{"compound": "(10-10)-oriented hexagonal TiWGe surface", "space_group": "#189", "system": "slab thickness = 12.1 Å", "method": "DFT (PBEsol)", "E_surf [J/m^2]": 2.36}
{"compound": "Ge3Si2C", "space_group": "P3m1", "system": "(11-20) surface, 7.4 Å film", "method": "PET-OMAD-S (machine-learned potential)", "E_surf [J/m^2]": 0.95}
{"compound": "(11-20)-oriented hexagonal MoRu surface", "space_group": "#187", "system": "slab thickness = 6.8 Å", "method": "DFT (r2SCAN)", "E_surf [J/m^2]": 2.81}
{"compound": "(11-20)-oriented rhombohedral Al2AsBi surface", "space_group": "#160", "system": "slab thickness = 4.2 Å", "method": "PBE+D3", "remark": "doubtful: it includes the strain energy of another functional's geometry", "E_surf [J/m^2]": 0.54}
{"compound": "In3Al2P3As2", "space_group": "R3m", "system": "(11-20) surface, 6.2 Å film", "method": "MACE-MPA-0 (machine-learned potential)", "E_surf [J/m^2]": 0.56}
{"compound": "(100)-oriented orthorhombic Au3In surface", "space_group": "#59", "system": "slab thickness = 9.4 Å", "method": "DFT (PBEsol)", "E_surf [J/m^2]": 0.86}
{"compound": "monoclinic ZrO2", "space_group": "P21/c", "system": "(100) surface, 15.2 Å film", "method": "DFT (PBEsol)", "E_surf [J/m^2]": 1.60, "measured": "ZrO2 (monoclinic, P21/c): mean surface energy 1.9 J/m² (surface enthalpy, derived from calorimetric data)"}
{"compound": "(010)-oriented orthorhombic Pb5S3Se2 surface", "space_group": "#71", "system": "slab thickness = 6.1 Å", "method": "PW91", "remark": "doubtful: it includes the strain energy of another functional's geometry", "E_surf [J/m^2]": 0.18}
{"compound": "(100)-oriented monoclinic NiCu5 surface", "space_group": "#12", "system": "slab thickness = 8.2 Å", "method": "optB88-vdW", "E_surf [J/m^2]": 1.57}
{"compound": "(010)-oriented orthorhombic Au2Ag surface", "space_group": "#71", "system": "slab thickness = 6.1 Å", "method": "PET-OMat-S (machine-learned potential)", "E_surf [J/m^2]": 0.86}
{"compound": "(100)-oriented tetragonal LaIrGe3 surface", "space_group": "#107", "system": "slab thickness = 4.4 Å", "method": "DFT (r2SCAN)", "E_surf [J/m^2]": 1.11}
{"compound": "(10-10)-oriented hexagonal molybdenum mononitride surface", "space_group": "#194", "system": "slab thickness = 7.4 Å", "method": "DFT (PBEsol)", "E_surf [J/m^2]": 2.37}